First-principles data

Zn2GeSiN4 (100) (#4), ZnGeN termination above N
functional: r²SCAN
surface energy: 3.04 J/m2

Y2MgFeC (110) (#123), a half layer of Y termination above MgFeC
functional: r²SCAN
surface energy: 1.36 J/m2

Sr3Pd2Sb4 (001) (#12), Sb termination above Sr
functional: r2SCAN+rVV10
surface energy: 0.76 J/m2

Ba2MgO3 (10-1) (#15), BaMg termination above BaO2
functional: r²SCAN
surface energy: 0.71 J/m2

Ba5Ir2O10 (010) (#20), Ba (out of Ba3Ir2) termination above O, 4 O, Ba2Ir2 (out of Ba3Ir2) and 2 O
functional: r²SCAN
surface energy: 0.71 J/m2

B2 HfRu (110), HfRu termination above HfRu
functional: r²SCAN
surface energy: 2.54 J/m2

Zr6FeAl2 (0001) (#189), a half layer of Zr3Fe termination above Zr3Al2
functional: r²SCAN
surface energy: 1.90 J/m2

brannerite-type MgV2O6 (20-1) (#12), O termination above V
functional: r²SCAN
surface energy: 0.81 J/m2

Y9In3N2 (P-3m1), (0001) surface, ending in Y3In over N, Y3In and N
functional: r²SCAN
surface energy: 0.99 J/m2

Ba2As2S5 (100) (#29), S (out of AsS) termination above As (out of AsS) and S
functional: r2SCAN+rVV10
surface energy: 0.55 J/m2

Pr2Tl (Pmmn), (010) surface, ending in Pr over Pr2Tl2
functional: r²SCAN
surface energy: 0.94 J/m2

NaY(BH4)4 (110) (#20), Na termination above 3 H
functional: r²SCAN
surface energy: 0.09 J/m2

La4Ni2Zn3 (100) (#10), a half layer of Zn termination above La
functional: r²SCAN
surface energy: 0.86 J/m2

Nb2Pt3 (011) (#71), a half layer of Pt termination above Pt and Nb
functional: r²SCAN
surface energy: 2.68 J/m2

Sr5Cu2O8 (101) (#139), a half layer of O termination above 2 Sr
functional: r²SCAN
surface energy: 0.90 J/m2

HfS2 (110) (#227), a half layer of HfS2 termination above HfS2
functional: r²SCAN
surface energy: 0.77 J/m2

NbO2 (P21/c), (10-1) surface, ending in O over O and Nb
functional: r²SCAN
surface energy: 1.22 J/m2

La3ONSe2 (001) (#12), Se termination above La
functional: r²SCAN
surface energy: 0.52 J/m2

Ba2IrO6 (10-10) (#186), a half layer of Ba termination above O
functional: r²SCAN
surface energy: 0.62 J/m2

Sr3NiPtO6 (11-20) (#167), 2 Sr termination above 2 O
functional: r2SCAN+U
surface energy: 1.07 J/m2

IrGa3 (100) (#136), a half layer of Ga termination above 2 Ga and Ir
functional: r²SCAN
surface energy: 0.98 J/m2

LiZr2(AsO4)3 (10-14) (#167), O termination above ZrO
functional: r²SCAN
surface energy: 0.78 J/m2

Y2MnZnC (001) (#123), a half layer of MnZn termination above Y2C
functional: r²SCAN
surface energy: 1.65 J/m2

Ba2MgAs2 (010) (#36), Ba termination above As
functional: r2SCAN+rVV10
surface energy: 0.77 J/m2

Y3Ga9Al2 (Immm), (100) surface, ending in Y3Ga9Al2 over Y3Ga9Al2
functional: r²SCAN
surface energy: 0.89 J/m2

RbCON4H (001) (#2), O termination above C
functional: r²SCAN
surface energy: 0.10 J/m2

YAlC (021) (#63), Y termination above AlC
functional: r2SCAN+rVV10
surface energy: 1.74 J/m2

ThPt2Ge2 (112) (#129), PtGe termination above Th2Pt2Ge2
functional: r²SCAN
surface energy: 1.15 J/m2

pyrite-type PbO2 (Pa-3), (111) surface, ending in 3 O over Pb4O2
functional: r²SCAN
surface energy: 0.87 J/m2

La3InB (111) (#221), a half layer of B termination above La3In
functional: r²SCAN
surface energy: 0.95 J/m2

orthorhombic BiCrO3 (001), 2 O termination above O
functional: r2SCAN+U
surface energy: 1.18 J/m2

LaB2O4Cl (010) (#2), Cl termination above La, O and O
functional: r²SCAN
surface energy: 0.69 J/m2